Simulation summary

thermal IrCp(C4H6) + O3 + H2 three-pulse ALD cycle depositing Ir on Ir(211), doses: 10 Pa for 2 s then 100 Pa for 10 s then 100 Pa for 10 s, with 5 s purges / a mean-field microkinetic model on optB88-vdW//rev-vdW-DF2 (worse than guessing on published processes) (remark: this model missed its lab check; every site acts as a step edge in the model; the precursor already loosens a ligand as it lands; the model has no sink for the precursor's carbon, so any that stays limits growth; self-limited growth) / net per-cycle Ir growth at 300 °C: 24 atoms/nm²